* K2In2Te3 (C2/m, no. 12): r2SCAN+rVV10 magnetic moment 0.00 μB/atom